Calculated properties

| Crystal | Symmetry | System | Functional | Remark | Result |
|---|---|---|---|---|---|
| ScP2 | P6/mmm | - | DFT (PBEsol) | - | cell volume per atom 16.2 Å3/atom |
| B2 IrAl | Pm-3m | - | r2SCAN+rVV10 | - | VRH shear modulus G 113.0 GPa; VRH Young's modulus 295.8 GPa; single-crystal elastic constant C11 360.6 GPa; single-crystal elastic constant C12 206.8 GPa; single-crystal elastic constant C44 146.2 GPa |
| LiHgPO4 | Pnma | - | DFT (PBEsol) | - | density 5.939 g/cm^3; average nearest-neighbor distance 1.731 Å; cell parameter a 11.00 Å; cell parameter along the b axis 6.402 Å; c-axis lattice parameter 4.806 Å; avg. NN distance at the Hg site (6 neighbors) 2.370 Å |
| Ba3ZrTi2O9 | Pmm2 | - | DFT (LDA) | doubtful: it includes the strain energy of another functional's geometry | enthalpy of formation -3.53 eV/atom |
| NiPd | P4/mmm | P4/mmm order with 22% unlike pairs | RPBE | - | total magnetic moment per atom 0.45 μB per atom |
| Cu3NiO4 | Pmn2_1 | - | DFT (r2SCAN) | - | total magnetic moment per atom 0.29 μB per atom |
| Mo2SeTe3 | - | sheet, -0.5% uniaxial strain in its plane, at right angles to a shortest lattice vector | PET-OMAD-S (machine-learned potential) | - | elastic strain energy 0.240 meV per atom; σ_2D (uniaxial, tensile positive) -0.449 N/m |
| WMoN2 | P63/mmc | - | PET-OMat-S (machine-learned potential) | without LO-TO splitting | maximum zone-center phonon frequency (no LO-TO splitting) 582 1/cm |